Computed values

Formula	Space group	Functional	Remark	Cu3TaS2Te2–Ag3TaS2Te2 mixing energy (Cmm2 endmembers as reference) [meV per atom]
CuAg2TaS2Te2	Cmm2	PBE0	doubtful: it includes the strain energy of another functional's geometry	-5.940